Calculated properties

Formula	Symmetry	System	Functional	Remark	E_f [eV]
Mn3AlB4	Pmmm	neutral missing Al atom (v_Al), 32-site supercell, all Δμ = 0 relative to the elemental phases	r2SCAN	doubtful: the cell may not be fully relaxed	2.45
Cs2MgPb	Cmcm	neutral Pb-on-Mg antisite (Pb_Mg), 32-site supercell, all Δμ = 0 relative to the elemental phases	r2SCAN+SOC	doubtful: it includes the strain energy of another functional's geometry	-0.05
Pt4Pd4Bi	I4/mmm	neutral Pd vacancy, 27-atom cell, from the pure elements	r2SCAN	-	0.78
LaCu10In	Pmmm	neutral missing Cu atom (v_Cu) (site 1 of 5), 24-site supercell, all Δμ = 0 relative to the elemental phases	HSE06	doubtful: it includes the strain energy of another functional's geometry	0.48
ZnPo	F-43m	neutral F interstitial, 32-atom cell, Zn-rich	optB86b-vdW	doubtful: it includes the strain energy of another functional's geometry	-2.19
Sr2MnFeO6	P4/mmm	neutral missing O atom (v_O) (next to 1 Fe and 1 Mn), 40-site supercell, all Δμ = 0 relative to the elemental phases	r2SCAN+rVV10	-	1.69
ZrRh6Ge4	P-6m2	neutral Zr-on-Ge antisite (Zr_Ge) (9-fold site), 33-site supercell, all Δμ = 0 relative to the elemental phases	PBEsol	-	1.10
La2Ni4AgP3	P-4m2	neutral Ag-on-Ni antisite (Ag_Ni) (site 3 of 3), 30-site supercell, all Δμ = 0 relative to the elemental phases	SevenNet-0 (machine-learned potential)	-	1.21
Ti4Nb3Pd	Pmmm	neutral Pd-on-Nb antisite (site 1 of 2), 32-atom cell, from the pure elements	PET-MAD-S 1.6 (machine-learned potential)	-	-1.31
Ru3NiAl6	Amm2	neutral Ru vacancy (next to 9 Al, 4 Ni and 1 Ru), 30-atom cell, from the pure elements	r2SCAN-L	doubtful: it includes the strain energy of another functional's geometry	1.51
Nb2CuSn	P4/mmm	neutral Cu vacancy, 32-atom cell, from the pure elements	SevenNet-0 (machine-learned potential)	-	1.30
Zr10CrSb4As	C2	neutral Zr vacancy (6-fold site), 32-atom cell, from the pure elements	MACE-MPA-0 (machine-learned potential)	-	0.99
Sr3Ag2	R-3	neutral missing Ag atom (v_Ag), 30-atom simulation cell, Ag-rich chemical potentials	PBEsol	-	0.72
MgCdSSe	Pm	neutral Se vacancy (next to 3 Cd and 1 Mg), 32-atom cell, from the pure elements	vdW-DF-cx	doubtful: it includes the strain energy of another functional's geometry	2.82
Fr3LuF6	I4/m	neutral Lu interstitial, 30-atom cell, from the pure elements	PBEsol	-	3.75
Ti3CrN4	R-3m	neutral Ti-on-Cr antisite (Ti_Cr), 32-site supercell, all Δμ = 0 relative to the elemental phases	SevenNet-0 (machine-learned potential)	-	-3.01